Simulation summary

Mg at the Σ3(111)[1-10] symmetric tilt CTB of fcc Ir, 1.3 at/nm² of solute
functional: RPBE
remark: the same calculation in r2SCAN missed its lab check
strongest-binding-site segregation energy, relative to the most stable site in bulk Ir (negative if bound): -0.18 eV